* MFM capacitor at 0 V (ferroelectric: Pca21 Hf₀.₅Zr₀.₅O₂ (111), both electrodes: Ir (111)), 6 cation planes thick, ordered alloy, fcc Ir strained to fit the film, abrupt single-domain model, polarization counted from cubic fluorite, with 1/2 O removed and 1/2 F added for each outermost cation at its top interface, at the top electrode: PBEsol with a finer k-mesh on r2SCAN+rVV10 geometries (remark: the same calculation in r2SCAN+rVV10 missed its lab check; includes any change in the interface's bonding) n-type Schottky barrier for P away from the electrode relative to P toward it -0.22 eV
* short-circuited TiN(111)/Hf₀.₅Zr₀.₅O₂(001)/TiN(111) capacitor with a polar Pca2_1 film and Ti-terminated electrodes, 8 cation planes thick, ordered alloy, rock-salt TiN strained to fit the film, single domain, polarization counted from cubic fluorite, with Ge in place of all the outermost cations at its top interface, at the top electrode: PBEsol on r2SCAN+rVV10 geometries (remark: the same calculation in r2SCAN+rVV10 missed its lab check; an interface reacted; includes any change in the interface's bonding) n-type Schottky barrier for P away from the electrode relative to P toward it 0.55 eV
* shorted parallel-plate capacitor made of (0001)-oriented WZ Zn₀.₆₇Mg₀.₃₃O and (001)-oriented, iridium-terminated IrAl electrodes, t = 8 cation layers, ordered zigzag chains of minority cations, IrAl (CsCl type) strained to film, monodomain, abrupt interfaces: PBEsol on r2SCAN+rVV10 geometries (remark: the same calculation in r2SCAN+rVV10 missed its lab check; the electrode is strained by up to 6.2%; a band edge is near the Fermi level in r2SCAN+rVV10, so carriers may spill into the film; includes any change in the interface's bonding) n-type Schottky barrier for P away from the electrode relative to P toward it -0.73 eV
* a shorted capacitor of polar (Pca21) HfO2 (111) between Ru(0001) electrodes, 6 cation planes thick, hcp Ru strained to fit the film, abrupt single-domain model, polarization counted from cubic fluorite, with 1 O added for each outermost cation at its top interface, at the top electrode: PBEsol with a finer k-mesh on r2SCAN+rVV10 geometries (remark: the same calculation in r2SCAN+rVV10 missed its lab check; includes any change in the interface's bonding) n-type Schottky barrier for P away from the electrode relative to P toward it -0.11 eV
* shorted parallel-plate capacitor made of (0001)-oriented WZ Ga₀.₆₇Sc₀.₃₃N and (111)-oriented, vanadium-terminated VN electrodes, 8 cation planes across the film, ordered cation sublattice with zigzag chains of the minority species, film's in-plane lattice imposed on NaCl-type VN, no domain walls: RPBE on r2SCAN+rVV10 geometries (remark: the same calculation in r2SCAN+rVV10 missed its lab check; an interface reacted; rough, as the potential in the film isn't linear; includes any change in the interface's bonding) n-type Schottky barrier for P away from the electrode relative to P toward it -0.02 eV
* a shorted capacitor of polar (Pca21) Hf0.5Zr0.5O2 (001) between O-ended RuO2(100) electrodes, 8 cation planes thick, ordered alloy, rutile RuO2 strained to fit the film, abrupt single-domain model, polarization counted from cubic fluorite, with 1/2 O added for each outermost cation at its top interface, at the bottom electrode: LDA on r2SCAN+rVV10 geometries (remark: the same calculation in r2SCAN+rVV10 missed its lab check; sensitive to spin; includes any change in the interface's bonding) n-type Schottky barrier for P away from the electrode relative to P toward it 1.27 eV
* a shorted capacitor of polar (Pca21) Hf0.5Zr0.5O2 (001) between Ta-ended TaN(111) electrodes, 8 cation planes thick, ordered alloy, rock-salt TaN strained to fit the film, abrupt single-domain model, polarization counted from cubic fluorite, with 1/2 O added for each outermost cation at its top interface, at the bottom electrode: spin-polarized r2SCAN+rVV10 on geometries relaxed without spin (remark: the same calculation in r2SCAN+rVV10 missed its lab check; an electrode reconstructed; includes any change in the interface's bonding) n-type Schottky barrier for P away from the electrode relative to P toward it -0.76 eV
* orthorhombic (Pca2_1) HfO₂(001) ferroelectric capacitor with Pt(111) electrodes at zero bias, 8 cation layers, mismatch taken up by straining the fcc Pt, abrupt interfaces, no domain walls, P = 0 taken at cubic fluorite: PBEsol on r2SCAN+rVV10 geometries (remark: the same calculation in r2SCAN+rVV10 missed its lab check; the electrode is strained by up to 6.2%; an electrode reconstructed; includes any change in the interface's bonding) n-type Schottky barrier for P away from the electrode relative to P toward it -0.53 eV